{"compound": "Si dangling bond back-bonded to three Si atoms near the SiO2/Si(001) interface (model 3)", "system": "0.8 Å into the Si from interface 2, total charge +1, reaction: Si-H + H on an anion → bare Si + H2", "method": "r2SCAN", "remark": "one path at one site in one model; the H2 is bound to the site; the reactants have a lower arrangement; the same calculation in HSE06 missed its lab check", "forward activation energy [eV]": 0.18, "ΔE_rxn [eV]": -0.02}
{"compound": "a parallel bilayer of WSe2 in AbA BcB stacking", "system": "at +1% biaxial strain, sites lettered from the bottom, anions in capitals", "method": "HSE06 on r²SCAN+rVV10 geometries", "remark": "not checked against measurements", "valence band edge E_v at the zone centre relative to the vacuum above the top surface [eV]": -5.373, "VBM weight on layer 1 from the bottom [%]": 47, "VBM weight on layer 2 from the bottom [%]": 53, "CBM at K vs. vacuum (top surface) [eV]": -3.695, "layer-projected weight of the conduction band minimum (CBM) on layer 1 from the bottom [%]": 100, "layer-projected weight of the conduction band minimum (CBM) on layer 2 from the bottom [%]": 0.00}
{"compound": "conversion of [Zn(NH3)3(H2O)3]²⁺ to [Zn(NH3)4]²⁺ in water with uptake of one NH3 and loss of 3 H2O", "method": "PBE0-D3(BJ)/SMD//B3LYP-D4 with no outer waters", "remark": "the same calculation in ωB97M-V/SMD missed its lab check; the method's mean absolute error on like measurements is 8.8 log units", "lg K for complex formation at 25 °C": 10.0}
{"compound": "otherwise H-terminated Si(110)", "system": "band of the Si-C stretch of CH3 bonded to Si (mixed with the wag of SiH2 bonded to C and Si; one mode per cell) at the reacting site before the step SiH2CH3* → SiH* + CH4(g) (at two bonded surface atoms (Si-SiH2CH3 and Si-H)), lateral cell size 1.3 nm²", "method": "rev-vdW-DF2", "harmonic frequency ω [cm⁻¹]": 681}
{"compound": "ordered Sc0.125Al0.875N", "space_group": "Cm, #8", "system": "Re_Sc defect, atomically ordered alloy", "method": "G0W0 from r²SCAN + r²SCAN relaxation energies", "remark": "spin-orbit coupling matters here, and is left out; less sure for a partly filled d or f shell; an unsure finite-size correction; the carriers may be the host's own; a charge may not be stable; the host's gap may be too narrow; not converged with the cell's size; not checked against measurements", "(4+/3+) CTL above the VBM [eV]": 0.51}
{"compound": "SiCl4 adsorbed on bare Si0.5Ge0.5(100), with buckled dimers (p(2×2))", "system": "coverage 0.82 per nm², intact", "method": "HSE06-D3//r²SCAN+rVV10", "remark": "the same calculation in r2SCAN+rVV10 missed its lab check; one random arrangement of the alloy; at best metastable, as a reacted form is lower in r2SCAN+rVV10", "adsorption energy (negative if bound) [eV]": -0.65}
{"compound": "pristine TiN(100)", "system": "reaction [C6H6N]* + Mo(NMe2)4 → NMe2* + [C6H6N]Mo(NMe2)3 (Mo(NMe2)4 = tetrakis(dimethylamido)molybdenum) at a full inhibitor layer of aniline (bound by aniline → C6H6N* + ½ H2; 4.5 per nm²), lateral cell area: 1.78 nm²", "method": "optB88-vdW//r²SCAN+rVV10", "remark": "not checked against measurements; from a constrained structure, not a true saddle", "ΔE_TS (vs. separated reactants) [eV]": 3.65}
{"compound": "amorphous porous organosilicate (SiCOH) with a 2:3 molar ratio of methyl groups to silicon (Si27C18O45H54 structural model)", "system": "reaction Si-O + H2 → Si-H + H-O of one molecule with one Si-O bond, at a typical Si–O–Si linkage of 143°, breaking bond 1.61 Å, target Si bonded to 4 O, leaving O to 2 Si", "method": "r²SCAN on r²SCAN+rVV10 geometries", "remark": "not checked against measurements; the glass is a bond-switching model", "pre-reactive complex energy relative to the separated reactants (free molecule and empty glass) [eV]": -0.02}
{"compound": "the gas-phase abstraction SiH2I2 + H → SiHI2 + H2", "method": "ωB97X-D3(BJ)", "length of the reacting Si–H bond in the first reactant [Å]": 1.48, "Mayer bond order of the reacting Si-H bond in the first reactant": 0.94, "atomic charge of Si in the first reactant from Hirshfeld population analysis [e]": 0.24}
{"compound": "the reaction POF3* → PF3* + O* on Ir(111)", "method": "harmonic transition-state theory on r²SCAN+rVV10//rev-vdW-DF2", "remark": "the same calculation in rev-vdW-DF2 missed its lab check on barriers", "decadic logarithm of the forward rate coefficient in s⁻¹ at 200 °C": 12.4, "decadic logarithm of the forward rate coefficient in s⁻¹ at 300 °C": 12.5, "decadic logarithm of the forward rate coefficient in s⁻¹ at 400 °C": 12.6, "log10 of the reverse rate constant in s⁻¹ at 300 °C, per site at unit coverages": 5.0, "log10 of the reaction probability per incident gas molecule at 300 °C": -0.1}
{"compound": "hexagonal lanthanum oxide", "system": "H_i defect, total spin moment of 1 μB in the 0 charge state and 0 μB in the -1 charge state, with a metastable structure in the 0 charge state", "method": "r2SCAN", "remark": "one charge is never the lowest (negative U); from an extrapolated curve; such barriers missed their lab check, and real ones can be far lower", "activation barrier for capture of an electron at charge 0, Marcus model [eV]": 0.90}
{"compound": "gas-phase dissociative electron attachment e⁻ + Hf(NH2)(NMe2)3 → Hf(NH2)(NMe2)2 + NMe2⁻", "method": "r²SCAN-D4//ωB97X-D3(BJ)", "remark": "not checked against measurements", "thermochemical onset at 0 K [eV]": 3.40}
{"compound": "atomic fluorine incorporated interstitially just below the (111)-oriented Rh surface", "system": "adsorbate density 10.6 F nm⁻² (6/cell), lowest-energy position of the weakest-bound atom for depths from 2.15 to 4.3 Å, remaining adsorbates on the surface", "method": "BEEF-vdW on rescaled rev-vdW-DF2 geometries", "remark": "the same calculation in rev-vdW-DF2 missed its lab check on pure metals; metastable, as a structure with a displaced host atom lies lower", "energy difference ΔE with respect to F at the surface adsorption site [eV]": 4.27}
{"compound": "solid Hf(C8H14NO2)2(OtBu)2 (C8H14NO2 has SMILES CC1(C)COC(C(C)(C)[O-])=N1)", "system": "crystalline molecular solid, P21/c symmetry, primitive-cell Z = 4", "method": "r²SCAN-D4//rev-vdW-DF2", "remark": "the same calculation in rev-vdW-DF2 missed its lab check on differences between like compounds", "sublimation energy at 0 K without ZPE [kJ mol⁻¹]": 120.1, "subl. enthalpy (298 K, ΔE_static − 2RT approximation) [kJ mol⁻¹]": 115.2, "D4 term of the sublimation energy excluding zero-point and thermal effects [kJ mol⁻¹]": 84.4}
{"compound": "amorphous GaZnO_x (Ga/Zn = 1/2)", "system": "Zn atom (bonded to 5 O; 3.62 Å from the defect) at interstitial H (charge -1; as H on metal; nearest metals Zn at 1.7 Å, Zn at 1.7 Å, Zn at 2.8 Å, Ga at 2.8 Å and Zn at 3.1 Å)", "method": "LAK on r²SCAN geometries", "remark": "such values missed their lab check; a learned potential made the glass; usually not the lowest form at this charge", "⁶⁷Zn quadrupolar coupling constant C_Q [MHz]": -23.3}
{"compound": "3C-SiC (F-43m) at a substitutional Bi doping level of 4.5×10²⁰/cm³ (0.926% of Si sites)", "system": "neutral dopants on a regular lattice, r2SCAN cell of the dopant-free crystal, SOC off", "method": "TASK on r²SCAN geometries", "remark": "not checked against measurements", "Fermi level position above the CBM [eV]": 0.321}
{"compound": "amorphous InGaO_x (In/Ga = 1/1)", "system": "Ga atom (bonded to 4 O; to 5 O without the defect; 2.29 Å from the defect) at an O vacancy (charge +2; the missing O was bonded to 3 In and 1 Ga; nearest metals In at 2.2 Å, Ga at 2.3 Å, In at 2.5 Å, In at 2.6 Å and Ga at 3.8 Å)", "method": "LAK on r²SCAN geometries", "remark": "such values missed their lab check; a learned potential made the glass", "⁷¹Ga C_Q [MHz]": 13.2}
{"compound": "dissociation of adsorbed SiHBr3 into SiBr3* and H* on Si-terminated t-WSi2(112) (tetragonal)", "method": "RPBE//rev-vdW-DF2", "remark": "not checked against measurements", "energy of reaction with all species adsorbed separately [eV]": -1.34}
{"compound": "isolated Cu⁰–Se⁰ atom pair", "system": "lowest electronic state found, unrestricted calculation", "method": "scalar-relativistic r²SCAN", "2M_S at R = 0.6 Å": 1, "2M_S at R = 0.7 Å": 1, "2M_S at R = 0.8 Å": 1, "2M_S at R = 0.9 Å": 1, "2M_S at R = 1 Å": 1, "2M_S at R = 1.1 Å": 1}
{"compound": "bare β-Si3N4(0001)", "system": "Cl atom (bonded to Si of the surface; Cl-surface Si 2.02 Å; one of 3 alike) of the adsorbed product of the step HfCl3* → HfCl2* + Cl* (earlier: HfCl4 dissociates at its bond to Cl), coverage 0.67 per nm²", "method": "PBEsol ΔSCF on r²SCAN+rVV10 geometries", "remark": "not checked against measurements; the surface is metastable, as it has a lower form; the product may have lower forms", "Cl 2p3/2 core-level shift (CLS) from the line of Cl bound to Hf in gas-phase HfCl4 [eV]": -1.56}
{"compound": "bixbyite indium oxide", "space_group": "Ia-3, #206", "system": "O_i-Si_In pair, charge 0, spin 1/2, on the In site with 6 O at a mean 2.19 Å, about C1 symmetry, nucleus: O with 4 In at 2.14 to 2.28 Å, 2.6 Å from the atom with the most spin", "method": "PBEsol on HSE06 geometries", "remark": "this charge is never the stable one", "a_iso(¹⁷O) [MHz]": -7.02, "oxygen-17 anisotropic hyperfine constant b, defined by A∥ = a + 2b [MHz]": -6.93, "¹⁷O quadrupole coupling constant [MHz]": 1.75, "atomic spin population (Voronoi partitioning) [electrons]": 0.041}
{"compound": "HfO2:Ce (Pca2₁, Ce on 6.25% of cation sites)", "system": "epitaxially strained to the (111) plane of the polar phase at -1% biaxial strain, in its own lowest-energy orientation, single Hf30Ce2O64 SQS", "method": "r²SCAN+rVV10", "remark": "not checked against measurements", "shortest lattice parameter of the pseudocubic cell [Å]": 5.032, "intermediate pseudocubic lattice parameter [Å]": 5.061, "longest pseudocubic lattice constant [Å]": 5.224}
{"compound": "an extra Ni atom in amorphous Ni60Nb40", "system": "relaxed from the largest voids, mean over sites", "method": "PBEsol on r²SCAN geometries", "remark": "the same calculation in r2SCAN missed its lab check; a learned potential made the glass; other atoms move most in some hops; single hops understate the barrier to diffusion", "E_m of the easiest single hop [eV]": 1.33}
{"compound": "OH-terminated amorphous Al2O3 (7.2 OH nm⁻²)", "system": "reaction O-H* + Ru(EtCp)2 → O-Ru(EtCp)* + EtCpH (Ru(EtCp)2 = bis(ethylcyclopentadienyl)ruthenium) at a full inhibitor layer of (dimethylamino)trimethylsilane (bound by SiMe3(NMe2) + H* → SiC3H9* + C2H7N; 2.7 per nm²), less one molecule per cell,, lateral cell area: 1.11 nm²", "method": "rev-vdW-DF2//r²SCAN+rVV10", "remark": "not checked against measurements; one patch of a glass that a learned potential made; the slab has a lower form", "reaction energy from the separated reactants to the adsorbed products [eV]": 0.76, "overall reaction energy, separated reactants to separated products [eV]": 1.91}